First-principles data

## orthorhombic perovskite PbZrO3 (Pbam, #55), Cu in an interstitial position (Cu_{i})
r²SCAN results
distance from the Cu atom to its nearest neighbour, O (charge +3): 1.83 Å
distance from the Cu atom to its nearest neighbour, O (charge +2): 1.95 Å
distance from the Cu atom to its nearest neighbour, O (charge +1): 1.91 Å
distance from the Cu atom to its nearest neighbour, O (charge -1): 2.04 Å